First-principles data

When a single layer of NbOI₂-type NbOI₂ (subjected to -1% biaxial strain, after structural optimization of a polar input geometry) is calculated with r²SCAN (remark: not checked against measurements), the 2D stress along the metal-oxygen chain axis, positive if tensile is -1.03 N/m and the 2D stress parallel to the halogen-bridged axis (+ = tension) is -0.78 N/m.